Task: estimate the SCAN+rVV10 result for a neutral Te vacancy (VTe) (site 2 of 2) in ordered Cd0.5Zn0.5Se0.5Te0.5 (#24) (32-atom host supercell, chemical potentials taken from the elemental phases) (remark: doubtful: it includes the strain energy of another functional's geometry).
Answer: formation energy 2.90 eV